Computed values

B1 lithium chloride, Pb at the Li position, 1 in 16; PBE (remark: doubtful: it includes the strain energy of another functional's geometry); ΔE_sub 5.20 eV
NbMoN2 (space group P3m1), Ta substituting for Nb (site 2 of 2), 1 in 8; PET-MAD-S 1.6 (machine-learned potential); ΔE_sub 0.11 eV